DFT-r2SCAN gives MnAl₂Pd₉ in P3̄m1, No. 164 (remark: doubtful: the cell and its end members may not have kept one structure) a mixing energy relative to MnPd₃ and AlPd₃ in the Pm3̄m structure of 0.963 meV atom⁻¹.